Computed values

## monoclinic HfO2, C substitutional on O adjacent to a F substitutional on O, charge +2, spin 1/2, on the O site with 3 Hf at a mean 2.08 Å and the O site with 3 Hf at a mean 2.08 Å, about C1 symmetry, nucleus: Hf with 7 O at 2.03 to 2.23 Å, 3.14 Å from the atom with the most spin
r²SCAN on HSE06 geometries results
remark: the isotropic part lacks core polarization
¹⁷⁷Hf Fermi contact hyperfine interaction: 28.9 MHz
axial hyperfine constant b of hafnium-177 with A∥ = a + 2b: 1.89 MHz